DFT results

compound	case	functional	remark	result
a-SiO2 functionalized with OH at 4.1 groups/nm²	C atom (in a molecule with no bond to the surface; bonded to 3 H and Si; one of 2 alike) of intact adsorbed SiMe2(NMe2)2, θ = 0.69 nm⁻²	PBEsol ΔSCF on r2SCAN+rVV10 geometries	not checked against measurements; one small patch, and a learned potential made the glass; the surface is metastable, as it has a lower form	change in C 1s binding energy from that of C bonded to one Si and 3 H in bis(dimethylamino)dimethylsilane vapour 0.69 eV
0.25 ML O(hcp)/Ru(0001)-(2×2)	C atom (bonded to H, 2 C and Mg, and to Ru of the surface) of intact adsorbed MgCp2, θ = 0.99 nm⁻²	r2SCAN ΔSCF on r2SCAN+rVV10 geometries	not checked against measurements; partly dissociated, with a bond stretched by over 18%	core-level C 1s binding-energy shift (relative to C bonded to H, 2 C and Mg in gaseous MgCp2, after adding the adsorbate-free surface's work function) -0.89 eV; initial-state part of the C 1s shift (relative to C bonded to H, 2 C and Mg in gaseous MgCp2, after adding the adsorbate-free surface's work function) 1.49 eV; final-state (screening) part of the C 1s shift (relative to C bonded to H, 2 C and Mg in gaseous MgCp2, after adding the adsorbate-free surface's work function) -2.38 eV